Relaxed structures from a DFT study of a Ga dangling bond (backed by three As) near the interface of Al2O3 on In0.5Ga0.5As(110)

They can include metastable forms and reference structures, such as a clean host or a free molecule. Learned potentials proposed many of the starting structures, and made any amorphous part.

A reaction's end (Al60As54Ga30H5In24O90, charge +1), relaxed in r2SCAN:
263
Lattice="11.849 0 0 0 12.4576 0 0.4713 -0.3127 30.4117" pbc="T T T"
As 1.625 4.286 0.107
As 1.606 8.242 0.179
As 7.372 8.264 0.171
As 1.565 12.279 0.331
H 2.788 3.282 0.425
As 7.842 4.15 0.398
Ga 3.129 6.298 0.475
Ga 9.093 1.905 0.623
Ga 8.921 6.465 0.646
Ga 8.948 10.036 0.709
As 7.752 12.286 0.807
Ga 2.783 10.21 0.864
Ga 2.984 1.517 1.112
H 8.586 12.306 2.072
In 0.276 4.118 2.396
In 6.179 4.222 2.464
As 10.461 6.175 2.545
In 0.289 8.199 2.462
In 6.107 8.189 2.475
As 10.513 2.03 2.609
As 4.442 6.166 2.577
As 4.443 10.23 2.635
As 10.447 10.207 2.642
In 0.147 12.325 2.587
As 4.567 2.1 2.761
In 5.931 12.336 2.756
Ga 9.038 2.014 4.649
As 1.731 4.098 4.602
As 7.675 4.086 4.617
Ga 9.064 6.16 4.636
As 1.759 8.194 4.632
As 7.661 8.212 4.597
Ga 3.158 6.142 4.678
Ga 3.094 10.273 4.72
Ga 9.027 10.276 4.68
As 1.748 12.364 4.666
As 7.664 12.376 4.713
Ga 3.058 2.018 4.787
In 0.128 -0.07 6.739
As 10.382 2.003 6.723
In 0.131 4.079 6.696
In 6.087 4.082 6.731
As 4.48 6.143 6.74
As 10.385 6.15 6.721
In 0.135 8.22 6.697
In 6.083 8.212 6.708
As 4.49 10.297 6.735
As 10.393 10.303 6.723
In 6.07 -0.07 6.807
As 4.474 2.01 6.795
As 1.731 -0.07 8.802
Ga 9.031 2.009 8.822
As 1.71 4.085 8.79
As 7.667 4.077 8.817
Ga 3.082 6.156 8.787
Ga 9.03 6.154 8.816
As 1.722 8.234 8.773
As 7.675 8.229 8.784
Ga 3.092 10.306 8.78
Ga 9.027 10.312 8.793
As 7.671 -0.066 8.858
Ga 3.076 2.019 8.858
As 4.466 6.15 10.819
As 4.489 10.308 10.797
As 10.372 10.317 10.847
In 11.98 -0.062 10.887
In 6.042 -0.047 10.928
As 4.444 2.015 10.919
As 10.374 2.013 10.9
In 6.06 4.077 10.905
In 11.985 4.076 10.903
As 10.388 6.155 10.891
In 6.061 8.219 10.858
In 11.981 8.243 10.872
As 1.767 -0.096 12.935
Ga 3.115 6.161 12.875
As 1.765 8.246 12.912
Ga 3.161 10.312 12.864
Ga 8.915 10.345 12.851
As 7.594 -0.021 13.022
Ga 3.115 1.997 13.028
Ga 8.983 2.024 12.978
As 1.769 4.083 12.958
As 7.611 4.102 13.018
Ga 9 6.162 12.961
As 7.62 8.221 12.954
In 11.851 -0.117 14.867
In 11.942 8.322 14.942
As 10.265 10.287 14.853
As 4.574 10.386 14.872
As 10.455 2.043 14.975
In 12.04 4.097 15.045
As 4.381 6.161 14.98
As 10.433 6.168 14.993
In 6.002 8.212 15.039
In 6.004 4.084 15.136
As 4.454 1.997 15.156
In 6.226 -0.01 15.312
Ga 2.611 6.469 16.683
Ga 3.02 10.323 16.735
As 1.609 -0.08 16.915
Ga 8.913 10.271 16.914
Ga 2.796 2.042 17.012
As 7.922 3.837 16.985
Ga 9.014 6.03 17.002
As 1.378 8.498 17.146
As 7.57 8.069 17.16
Ga 9.591 1.768 17.302
As 1.502 4.272 17.319
As 7.806 -0.016 17.435
H 3.985 10.453 17.984
H 7.168 3.984 18.293
O 3.583 6.65 18.32
O 10.324 9.992 18.273
O 10.809 2.826 18.437
O 9.97 5.551 18.841
O 3.398 1.453 18.889
O 10.461 0.493 19.014
O 4.972 4.072 19.123
Al 11.335 4.442 19.072
Al 10.974 11.351 19.186
Al 2.098 0.146 19.276
Al 3.781 5.289 19.39
Al 3.854 7.851 19.574
Al 7.031 8.444 19.601
O 5.156 9.027 19.567
Al 9.73 9.107 19.709
O 8.038 9.875 19.673
O 0.78 11.188 19.721
Al 11.162 1.829 19.945
O 8.754 7.665 19.862
Al 4.02 2.687 19.977
O 6.257 11.567 20.054
O 2.769 4.085 20.227
Al 8.991 6.032 20.235
O 3.189 11.289 20.245
O 1.099 1.369 20.257
O 2.289 8.375 20.346
Al 4.844 10.616 20.309
O 5.929 2.303 20.397
Al 6.238 4.019 20.375
O 0.705 5.712 20.403
O 7.339 5.393 20.524
O 4.508 6.5 20.521
Al 1.874 10.117 20.528
Al 6.308 0.679 20.738
O 10.939 3.613 20.724
O 11.269 8.546 20.663
O 10.058 10.755 20.749
Al 8.089 11.202 20.75
Al 0.778 7.404 20.885
O 8.038 0.529 21.092
O 6.688 7.949 21.379
Al 1.65 4.622 21.482
Al 5.932 6.322 21.595
O 10.66 1.197 21.673
O 3.546 2.147 21.665
Al 1.855 1.794 21.779
O 5.441 4.497 21.908
O 9.816 5.94 21.856
Al 11.161 9.964 21.963
O 5.25 0.421 22.072
O 1.169 9.978 22.144
O 4.966 10.189 22.088
Al 9.001 1.41 22.216
Al 10.199 4.207 22.223
O 7.745 10.489 22.385
O 1.134 3.205 22.515
Al 6.443 9.257 22.53
O 8.734 3.146 22.594
O 2.61 5.446 22.71
O 0.556 7.093 22.701
O 1.413 0.507 22.946
Al 11.466 0.429 23.04
Al 4.82 1.983 22.982
Al 10.613 7.169 22.979
O 5.189 6.597 23.165
O 10.405 8.896 23.175
Al 4.753 11.61 23.219
Al 4.311 5.034 23.321
O 11.021 11.255 23.292
O 8.917 0.445 23.704
O 11.119 4.394 23.704
Al 1.946 9.671 23.7
O 2.876 8.191 23.817
O 6.439 1.976 23.893
Al 1.948 6.63 23.901
Al 7.938 11.389 23.937
O 4.264 3.425 24.038
O 4.087 0.742 24.149
Al 7.589 3.31 24.096
O 3.195 10.899 24.117
O 6.121 8.747 24.169
O 6.238 11.686 24.195
Al 0.454 3.005 24.282
O 11.174 1.564 24.354
Al 4.514 7.659 24.389
Al 2.345 0.578 24.465
O 6.924 4.765 24.646
O 10.109 6.725 24.603
Al 10.703 10.054 24.593
O 3.584 6.04 24.903
O 0.683 9.695 24.907
O 2.048 2.246 24.961
O 8.851 10.285 24.954
Al 9.503 1.285 25.211
Al 11.213 5.349 25.239
Al 5.987 0.68 25.263
O 8.816 2.924 25.336
O 0.89 6.407 25.38
Al 3.681 2.805 25.57
O 12.067 3.853 25.843
Al 6.537 8.528 25.886
Al 3.316 11.02 25.945
O 2.059 -0.188 26.021
O 7.694 0.48 25.963
O 7.506 7.029 26.062
Al 9.256 7.05 26.132
O 4.803 8.192 26.116
O 4.987 1.807 26.342
Al 6.84 5.325 26.274
O 4.906 11.476 26.323
O 10.764 10.348 26.379
Al 3.774 5.627 26.63
O 2.981 4.005 26.73
O 10.177 5.663 26.741
O 2.509 9.72 26.818
Al 0.648 9.959 26.759
Al 8.963 10.116 26.777
O 10.085 1.418 26.863
O 7.117 9.833 26.922
Al 8.972 3.054 27.135
O 5.364 5.447 27.075
Al 1.17 6.828 27.122
Al 1.307 3.688 27.222
O 9.44 8.385 27.267
O 2.886 6.972 27.433
O 7.723 4.316 27.469
Al 3.727 8.575 27.509
O 12.143 8.289 27.574
Al 7.888 0.347 27.723
Al 5.736 10.74 27.699
Al 1.755 0.355 27.754
O 0.937 2 27.807
O 0.726 5.281 27.941
O 0.507 11.491 27.957
O 9.053 11.48 27.978
Al 4.932 1.226 28.087
Al 11.077 1.866 28.222
O 6.255 -0.112 28.312
O 3.356 0.585 28.297
O 8.036 1.997 28.267
O 10.393 3.514 28.301
Al 10.833 5.22 28.32
O 4.722 9.581 28.495
Al 10.653 8.265 28.6
Al 10.713 11.493 28.749
Al 6.944 3.329 28.834
O 5.423 2.585 29.027
O 10.512 6.614 29.337
O 10.705 0.718 29.491
O 10.586 9.827 29.472
H 4.676 5.945 29.75

A reaction's end (Al60As54Ga30H5In24O90, charge +1), relaxed in r2SCAN:
263
Lattice="11.849 0 0 0 12.4576 0 0.4713 -0.3127 30.4117" pbc="T T T"
As 1.63 4.101 0.131
As 1.573 8.199 0.177
As 1.606 12.41 0.306
As 7.808 4.125 0.424
Ga 3.047 6.175 0.452
Ga 9.088 1.883 0.621
Ga 8.9 6.399 0.67
Ga 8.973 10.06 0.663
Ga 2.751 2.067 0.832
Ga 2.685 10.263 0.774
As 7.725 12.265 0.793
H 6.509 8.517 1.087
H 8.528 12.285 2.078
In 0.21 4.1 2.348
In 6.129 4.112 2.503
In 0.263 8.199 2.454
In 0.155 12.331 2.497
As 10.472 2.005 2.624
As 4.437 2.087 2.605
As 4.339 6.033 2.589
As 10.424 6.18 2.568
As 10.421 10.212 2.627
As 4.324 10.299 2.612
In 5.852 12.386 2.704
In 5.71 8.15 2.993
As 1.641 4.067 4.59
As 7.64 4.066 4.637
As 1.72 8.191 4.633
As 1.687 12.388 4.64
Ga 3.05 2.026 4.694
Ga 8.999 1.994 4.654
Ga 3.057 6.091 4.705
Ga 9.035 6.111 4.651
As 7.672 8.211 4.654
Ga 3.013 10.307 4.73
Ga 8.989 10.331 4.654
As 7.585 12.387 4.681
As 10.334 1.986 6.733
In 6.042 4.063 6.743
In 11.934 4.056 6.705
As 4.436 6.13 6.738
As 10.352 6.141 6.731
In 11.942 8.219 6.693
As 4.445 10.295 6.729
As 10.35 10.304 6.705
In 11.946 12.387 6.726
In 6.022 -0.068 6.798
As 4.419 2.004 6.754
In 6.037 8.207 6.762
As 1.695 -0.079 8.794
Ga 3.045 2.009 8.834
Ga 8.991 1.997 8.83
As 1.675 4.074 8.791
As 7.629 4.066 8.824
Ga 3.044 6.148 8.79
Ga 8.997 6.139 8.823
As 1.684 8.227 8.771
As 7.65 8.222 8.809
Ga 3.056 10.298 8.782
Ga 8.993 10.314 8.785
As 7.627 -0.073 8.85
As 4.435 6.14 10.819
As 4.457 10.299 10.8
As 10.342 10.31 10.84
In 6.011 -0.056 10.929
In 11.953 -0.071 10.886
As 4.412 2.004 10.903
As 10.344 2.002 10.903
In 6.026 4.066 10.912
In 11.957 4.063 10.909
As 10.361 6.144 10.894
In 6.027 8.21 10.879
In 11.951 8.234 10.874
As 1.745 -0.104 12.933
Ga 3.091 6.153 12.879
As 1.74 8.237 12.911
Ga 3.138 10.302 12.871
Ga 8.892 10.337 12.85
As 7.567 -0.032 13.022
Ga 3.094 1.988 13.021
Ga 8.959 2.012 12.985
As 1.747 4.073 12.96
As 7.585 4.089 13.021
Ga 8.973 6.148 12.964
As 7.599 8.211 12.964
As 10.251 10.281 14.848
In 11.837 -0.124 14.871
In 11.915 8.305 14.937
As 4.549 10.374 14.884
As 10.438 2.034 14.98
As 4.365 6.152 14.982
As 10.411 6.151 14.989
In 5.99 4.076 15.146
In 12.025 4.086 15.051
In 5.985 8.204 15.054
As 4.44 1.988 15.15
In 6.208 -0.022 15.319
Ga 2.599 6.459 16.688
Ga 2.979 10.294 16.738
As 1.597 -0.088 16.921
Ga 8.911 10.267 16.917
Ga 2.791 2.034 17.011
As 7.915 3.827 16.991
Ga 9.007 6.021 17.008
As 1.34 8.47 17.145
As 7.569 8.063 17.165
Ga 9.589 1.758 17.313
As 1.496 4.261 17.321
As 7.799 -0.024 17.436
H 3.931 10.384 17.998
H 7.162 3.977 18.299
O 3.583 6.651 18.319
O 10.332 9.993 18.27
O 10.806 2.82 18.444
O 9.975 5.546 18.843
O 3.404 1.454 18.885
O 10.467 0.491 19.018
O 4.982 4.073 19.122
Al 11.339 4.436 19.073
Al 10.989 11.349 19.183
Al 2.108 0.147 19.28
Al 3.792 5.293 19.392
Al 3.87 7.856 19.568
Al 7.046 8.446 19.605
O 5.173 9.033 19.572
Al 9.746 9.108 19.71
O 8.054 9.876 19.675
O 0.795 11.187 19.723
O 8.771 7.665 19.863
Al 11.171 1.826 19.951
Al 4.029 2.688 19.976
O 6.272 11.568 20.06
O 2.781 4.087 20.226
Al 9.006 6.032 20.242
O 3.207 11.293 20.248
O 1.11 1.368 20.262
O 2.305 8.378 20.34
Al 4.861 10.618 20.323
O 5.94 2.303 20.394
Al 6.25 4.02 20.373
O 0.72 5.714 20.408
O 7.353 5.393 20.526
O 4.528 6.505 20.514
Al 1.893 10.119 20.528
Al 6.324 0.681 20.742
O 10.955 3.613 20.728
O 11.288 8.548 20.659
O 10.075 10.755 20.748
Al 8.108 11.204 20.751
Al 0.795 7.405 20.884
O 8.054 0.532 21.095
O 6.706 7.949 21.38
Al 1.665 4.622 21.486
Al 5.948 6.323 21.593
O 10.675 1.197 21.679
O 3.559 2.147 21.665
Al 1.867 1.793 21.785
O 5.454 4.497 21.906
O 9.834 5.939 21.863
Al 11.18 9.963 21.96
O 5.265 0.423 22.076
O 1.19 9.977 22.144
O 4.985 10.191 22.097
Al 9.016 1.413 22.222
Al 10.221 4.207 22.231
O 7.766 10.491 22.386
O 1.149 3.206 22.52
Al 6.465 9.258 22.532
O 8.754 3.149 22.6
O 2.631 5.446 22.711
O 0.578 7.095 22.702
Al 11.479 0.43 23.048
O 1.427 0.507 22.953
Al 4.834 1.984 22.984
Al 10.635 7.165 22.986
O 5.208 6.597 23.163
O 10.424 8.893 23.171
Al 4.772 11.613 23.227
Al 4.331 5.033 23.324
O 11.037 11.253 23.29
O 8.939 0.446 23.708
O 11.139 4.394 23.715
Al 1.972 9.673 23.698
O 2.901 8.191 23.818
O 6.46 1.98 23.89
Al 1.97 6.63 23.9
Al 7.961 11.389 23.938
O 4.283 3.425 24.042
Al 7.609 3.315 24.1
O 3.217 10.903 24.121
O 4.104 0.746 24.154
O 6.147 8.745 24.169
O 6.263 11.692 24.197
Al 0.475 3.004 24.295
O 11.191 1.565 24.363
Al 4.538 7.658 24.39
Al 2.361 0.577 24.474
O 6.941 4.769 24.65
O 10.136 6.727 24.614
Al 10.722 10.048 24.587
O 3.611 6.038 24.906
O 0.706 9.697 24.9
O 2.069 2.247 24.964
O 8.868 10.28 24.954
Al 9.518 1.288 25.22
Al 6.019 0.688 25.26
O 8.833 2.93 25.343
Al 11.24 5.348 25.251
O 0.918 6.404 25.38
Al 3.703 2.799 25.575
O 12.093 3.852 25.857
Al 6.565 8.529 25.884
O 2.077 -0.189 26.031
O 7.727 0.483 25.962
Al 3.338 11.028 25.951
O 7.536 7.032 26.068
Al 9.286 7.05 26.145
O 4.833 8.191 26.114
O 5.023 1.81 26.341
Al 6.863 5.33 26.279
O 4.934 11.468 26.322
O 10.784 10.332 26.369
Al 3.8 5.622 26.633
O 3.005 4.002 26.737
Al 0.674 9.964 26.746
O 10.209 5.667 26.757
O 2.536 9.719 26.816
Al 8.99 10.113 26.778
O 10.1 1.427 26.876
O 7.145 9.829 26.928
Al 8.993 3.061 27.145
O 5.39 5.45 27.085
Al 1.205 6.824 27.12
Al 1.333 3.685 27.243
O 9.47 8.383 27.286
O 2.918 6.972 27.433
O 7.745 4.325 27.477
Al 3.755 8.575 27.503
O 12.18 8.288 27.562
Al 7.922 0.351 27.723
Al 5.761 10.739 27.7
Al 1.775 0.342 27.787
O 0.955 1.991 27.808
O 0.753 5.289 27.948
O 0.518 11.481 27.939
O 9.084 11.478 27.977
Al 4.967 1.221 28.085
Al 11.099 1.875 28.234
O 6.289 -0.115 28.308
O 3.392 0.581 28.275
O 8.046 2.003 28.267
O 10.409 3.522 28.315
Al 10.865 5.225 28.341
O 4.75 9.575 28.497
Al 10.713 8.266 28.593
Al 10.744 11.499 28.75
Al 6.949 3.335 28.83
O 5.431 2.586 29.028
O 10.502 6.625 29.349
O 10.707 0.721 29.494
O 10.62 9.827 29.467
H 4.636 5.887 29.766
As 7.933 7.93 30.333

A reaction's end (Al60As54Ga30H5In24O90, charge +1), relaxed in r2SCAN:
263
Lattice="11.849 0 0 0 12.4576 0 0.4713 -0.3127 30.4117" pbc="T T T"
As 7.373 8.262 0.144
As 1.643 4.031 0.169
As 1.601 8.46 0.202
As 1.583 0.041 0.332
As 7.836 4.143 0.423
Ga 3.436 5.592 0.546
Ga 9.089 1.901 0.626
Ga 8.911 6.459 0.645
Ga 8.934 10.046 0.705
H 2.713 7.595 0.834
As 7.733 12.29 0.795
Ga 2.787 2.045 0.932
Ga 2.742 10.482 0.893
H 8.546 12.309 2.073
In 0.236 4.129 2.422
In 6.093 8.211 2.431
In 6.218 4.098 2.542
As 10.451 6.206 2.545
In 0.236 8.264 2.499
As 10.481 2.043 2.63
As 4.521 6.107 2.649
As 4.422 10.249 2.622
As 10.42 10.27 2.64
In 0.16 12.376 2.55
As 4.49 2.097 2.655
In 5.88 12.378 2.722
As 1.705 4.088 4.613
Ga 9.057 6.19 4.639
As 1.763 8.203 4.622
As 7.631 8.232 4.577
As 1.74 12.382 4.65
Ga 3.084 2.029 4.728
Ga 9.03 2.006 4.677
As 7.707 4.095 4.67
Ga 3.116 6.118 4.697
Ga 3.086 10.298 4.717
Ga 8.993 10.306 4.674
As 7.622 12.398 4.691
In 0.134 -0.069 6.729
As 10.383 1.998 6.739
In 0.113 4.086 6.71
In 6.072 4.086 6.746
As 4.468 6.152 6.74
As 10.378 6.167 6.722
In 0.129 8.234 6.691
In 6.068 8.226 6.701
As 4.479 10.31 6.734
As 10.379 10.314 6.708
In 6.057 -0.054 6.801
As 4.456 2.02 6.776
As 1.724 -0.065 8.801
Ga 3.069 2.026 8.845
Ga 9.023 2.012 8.83
As 1.701 4.093 8.795
As 7.661 4.083 8.825
Ga 3.071 6.165 8.79
Ga 9.021 6.164 8.817
As 1.713 8.245 8.771
As 7.665 8.237 8.777
Ga 3.086 10.315 8.782
Ga 9.021 10.32 8.786
As 7.66 -0.06 8.853
As 4.46 6.156 10.818
As 4.484 10.313 10.799
As 10.364 10.323 10.843
In 11.974 -0.057 10.887
In 6.037 -0.041 10.927
As 4.437 2.02 10.912
As 10.368 2.018 10.906
In 6.053 4.082 10.911
In 11.978 4.081 10.909
As 10.381 6.161 10.891
In 6.056 8.225 10.857
In 11.973 8.249 10.871
As 1.762 -0.092 12.935
Ga 3.111 6.166 12.876
As 1.759 8.25 12.911
Ga 3.157 10.315 12.866
Ga 8.91 10.349 12.85
As 7.588 -0.017 13.022
Ga 3.111 2.001 13.025
Ga 8.978 2.027 12.983
As 1.765 4.087 12.961
As 7.605 4.105 13.023
Ga 8.994 6.165 12.963
As 7.616 8.225 12.953
In 11.849 -0.115 14.869
In 11.938 8.323 14.941
As 10.263 10.289 14.852
As 4.569 10.388 14.875
As 10.453 2.045 14.979
In 12.038 4.098 15.048
As 4.378 6.163 14.981
As 10.43 6.168 14.993
In 5.999 8.215 15.041
In 6 4.086 15.141
As 4.45 1.998 15.156
In 6.223 -0.009 15.315
Ga 2.609 6.469 16.685
Ga 3.013 10.321 16.738
As 1.605 -0.081 16.92
Ga 8.914 10.272 16.916
Ga 2.795 2.04 17.015
As 7.92 3.837 16.988
Ga 9.013 6.031 17.004
As 1.372 8.495 17.147
As 7.57 8.07 17.161
Ga 9.59 1.769 17.305
As 1.502 4.271 17.323
As 7.805 -0.016 17.438
H 3.976 10.444 17.988
H 7.169 3.986 18.298
O 3.584 6.648 18.321
O 10.327 9.992 18.275
O 10.81 2.823 18.442
O 9.972 5.55 18.844
O 3.398 1.452 18.893
O 10.461 0.491 19.021
O 4.975 4.068 19.126
Al 11.336 4.439 19.075
Al 10.978 11.349 19.189
Al 2.1 0.145 19.281
Al 3.783 5.287 19.391
Al 3.857 7.85 19.575
Al 7.034 8.444 19.603
O 5.159 9.027 19.57
Al 9.734 9.106 19.712
O 8.042 9.875 19.675
O 0.783 11.186 19.726
O 8.757 7.665 19.863
Al 11.163 1.827 19.951
Al 4.021 2.685 19.983
O 6.259 11.565 20.061
O 2.773 4.084 20.231
Al 8.994 6.031 20.238
O 3.192 11.288 20.249
O 1.101 1.366 20.264
O 2.292 8.373 20.348
Al 4.847 10.614 20.317
O 5.929 2.3 20.404
Al 6.241 4.016 20.378
O 0.708 5.71 20.409
O 7.342 5.391 20.526
O 4.512 6.498 20.521
Al 1.878 10.115 20.532
Al 6.308 0.676 20.748
O 10.939 3.611 20.728
O 11.274 8.544 20.665
O 10.062 10.753 20.752
Al 8.093 11.202 20.752
Al 0.782 7.402 20.889
O 8.039 0.529 21.098
O 6.692 7.947 21.38
Al 1.655 4.62 21.488
Al 5.936 6.321 21.595
O 10.662 1.197 21.679
O 3.547 2.145 21.671
Al 1.856 1.79 21.786
O 5.446 4.496 21.912
O 9.818 5.939 21.86
Al 11.166 9.961 21.965
O 5.246 0.416 22.079
O 1.175 9.974 22.148
O 4.969 10.186 22.095
Al 9.002 1.412 22.221
Al 10.201 4.207 22.228
O 7.751 10.487 22.386
O 1.137 3.203 22.52
Al 6.449 9.256 22.532
O 8.734 3.148 22.601
O 2.616 5.444 22.716
O 0.561 7.09 22.706
Al 11.465 0.428 23.047
O 1.413 0.507 22.957
Al 4.821 1.978 22.989
Al 10.617 7.165 22.982
O 5.194 6.595 23.166
O 10.41 8.892 23.177
Al 4.755 11.606 23.228
Al 4.319 5.03 23.325
O 11.028 11.251 23.296
O 8.923 0.444 23.706
O 11.123 4.394 23.708
Al 1.954 9.669 23.705
O 2.883 8.188 23.82
O 6.442 1.971 23.895
Al 1.954 6.628 23.905
Al 7.945 11.387 23.937
O 4.267 3.422 24.042
Al 7.586 3.309 24.104
O 3.2 10.899 24.127
O 4.087 0.744 24.163
O 6.131 8.743 24.17
O 6.246 11.685 24.196
Al 0.457 3.002 24.285
O 11.175 1.564 24.361
Al 4.522 7.658 24.388
Al 2.343 0.577 24.48
O 10.114 6.72 24.607
Al 10.71 10.048 24.594
O 6.91 4.757 24.663
O 3.593 6.038 24.909
O 0.69 9.687 24.91
O 2.051 2.247 24.972
O 8.859 10.285 24.954
Al 9.5 1.284 25.217
Al 11.22 5.348 25.244
Al 5.993 0.673 25.271
O 8.816 2.926 25.343
O 0.899 6.405 25.388
Al 3.692 2.796 25.575
O 12.071 3.851 25.845
Al 6.545 8.525 25.887
O 2.055 -0.192 26.035
O 7.708 0.476 25.965
Al 3.321 11.027 25.957
O 7.511 7.024 26.067
Al 9.261 7.042 26.136
O 4.811 8.187 26.113
O 5.01 1.814 26.35
Al 6.838 5.325 26.29
O 4.918 11.481 26.318
O 10.77 10.332 26.379
Al 3.781 5.625 26.634
O 2.994 4 26.735
O 10.195 5.665 26.752
O 2.516 9.718 26.821
Al 0.654 9.954 26.762
Al 8.971 10.114 26.776
O 10.084 1.417 26.87
O 7.127 9.833 26.919
Al 8.976 3.057 27.142
O 5.367 5.46 27.102
Al 1.181 6.819 27.132
Al 1.317 3.676 27.215
O 9.441 8.38 27.268
O 2.897 6.969 27.448
O 7.729 4.32 27.483
Al 3.737 8.575 27.504
O 12.156 8.281 27.597
Al 7.907 0.347 27.725
Al 5.748 10.744 27.695
Al 1.76 0.341 27.789
O 0.941 1.994 27.813
O 0.747 5.267 27.949
O 0.509 11.473 27.963
O 9.068 11.474 27.982
Al 4.951 1.23 28.096
Al 11.081 1.864 28.226
O 6.271 -0.11 28.31
O 3.378 0.579 28.273
O 8.037 1.998 28.269
O 10.397 3.513 28.307
Al 10.854 5.214 28.332
O 4.738 9.58 28.483
Al 10.647 8.258 28.597
Al 6.954 3.329 28.848
Al 10.724 11.486 28.766
O 5.423 2.597 29.042
O 10.522 6.612 29.343
O 10.703 0.717 29.495
O 10.596 9.814 29.482
H 4.756 5.737 29.738
